{"compound": "GaAl5N6", "system": "(10-10) film, about 9 Å thick ({11-20} on the underlying hexagonal axes)", "method": "DFT-LDA", "electron affinity [eV]": 3.32}
{"compound": "CdGeBr4Cl2", "system": "freestanding sheet", "method": "GGA-PBE", "electron affinity [eV]": 5.17}
{"compound": "ZnMgTe2", "space_group": "Pmc2_1", "system": "(110) surface, 7.8 Å thick film", "method": "DFT-LDA", "electron affinity [eV]": 3.76}
{"compound": "α-lead(II) oxide", "system": "freestanding sheet, 3-layer-thick film", "method": "RPBE", "electron affinity [eV]": 2.25}
{"compound": "Au2K2GeSe4", "system": "(010)-cut slab, thickness t ≈ 10 Å (ordered-cell indices), Te substitution at the outermost Se sites", "method": "r²SCAN", "electron affinity [eV]": 3.70}
{"compound": "RbAuI3", "space_group": "C2/m", "system": "(100) surface, 5.9 Å film", "method": "r²SCAN", "electron affinity [eV]": 4.33}
{"compound": "indium(III) bromide (InBr3)", "system": "freestanding sheet", "method": "GGA-PBEsol", "electron affinity [eV]": 4.23}
{"compound": "2H-copper aluminum oxide", "space_group": "P6_3/mmc", "system": "(11-20) surface, 7.2 Å thick film", "method": "GGA-PBE", "electron affinity [eV]": 3.24}